formula & symmetry & system & method & remark & bulk modulus [GPa] \\
\hline
In$_{2}$GaAlSb$_{4}$ & P3m1 & - & GGA-PBEsol & - & 47 \\
SrAuO2 & Cmmm & - & GGA-PBEsol & - & 100 \\
CaAu3Ga & I4mm & - & MACE-MPA-0 (machine-learned potential) & - & 69 \\
FeMn$_{2}$Si$_{2}$ & Immm & - & GGA-PBEsol & - & 168 \\
Fe$_{2}$Al & P-3m1 & - & r²SCAN & - & 155 \\
Y$_{8}$Fe$_{2}$InGa$_{5}$ & I4/mmm & - & PET-OMat-S (machine-learned potential) & - & 56 \\
Ga$_{4}$Al$_{3}$Sb$_{4}$As$_{3}$ & Imm2 & - & PET-OMat-S (machine-learned potential) & - & 51 \\
MgPb2SnTe3S & Pm & - & PET-MAD-S 1.6 (machine-learned potential) & - & 32 \\
Mo$_{4}$Ag & I4/m & - & GGA-PBEsol & - & 235 \\
WFe$_{5}$ & P-62m & - & PET-OMat-S (machine-learned potential) & - & 112 \\
Zr$_{2}$WAl & P4/mmm & lattice fixed to that of Ti$_{2}$WAl & PET-MAD-S 1.6 (machine-learned potential) & - & 208 \\
NiHgC6N6 & Fm-3m & - & SG4 & - & 48 \\
Au$_{2}$Al$_{2}$GeO$_{6}$ & C2/m & - & SevenNet-l3i5 (machine-learned potential) & - & 136 \\
Nb$_{3}$PbO$_{6}$ & P6$_{3}$22 & - & MACE-MPA-0 (machine-learned potential) & - & 131 \\
NbCuAl & Imma & on the lattice of ZrCuAl & MACE-MPA-0 (machine-learned potential) & - & 83 \\
Pt2Ag3 & I4/mmm & - & MACE-MPA-0 (machine-learned potential) & - & 126 \\
BaAu2 & P6/mmm & - & r²SCAN & - & 51 \\
In$_{5}$GaN$_{3}$As$_{3}$ & Cm & - & MACE-MPA-0 (machine-learned potential) & - & 74 \\
Zr$_{4}$Cu$_{3}$Ni$_{5}$Sn$_{4}$ & P-43m & - & PET-OMat-S (machine-learned potential) & - & 133 \\
Ga$_{2}$AlAs$_{2}$Bi & P3m1 & - & GGA-PBEsol & - & 57 \\
NaCd$_{2}$InS$_{4}$ & I-42m & lattice fixed to that of AgCd$_{2}$InS$_{4}$ & GGA-PBEsol & - & 61 \\
Cr$_{3}$Re$_{4}$ & I4/mmm & - & PET-OMat-S (machine-learned potential) & - & 299 \\
Ag$_{2}$HgPbSe$_{4}$ & Pmn2$_{1}$ & - & SevenNet-0 (machine-learned potential) & - & 41 \\
Sr2SI2 & R-3m & - & HSE06+D3 & - & 15 \\
Ag$_{8}$Fe & I4/mmm & - & GGA-PBEsol & not the ground state & 122 \\
Co$_{4}$CuIn$_{3}$ & P4/mmm & - & r²SCAN & - & 126 \\
Hf$_{2}$ZrGeO$_{8}$ & Cmmm & - & r²SCAN & - & 230 \\
ordered Mg$_{0.4}$Cd$_{0.6}$S & I-4m2 & lattice fixed to that of Mg$_{2}$Cd$_{3}$Se$_{5}$ & HSE & - & 31 \\
TaRuCoAl & Pmmm & - & MACE-MPA-0 (machine-learned potential) & - & 245 \\
CoPtNi$_{2}$ & I-4m2 & - & PET-OMat-S (machine-learned potential) & - & 181 \\
YNiIn & Pnma & - & PET-OMat-S (machine-learned potential) & - & 85 \\
Nb3VO6 & P6322 & - & MACE-MPA-0 (machine-learned potential) & - & 148 \\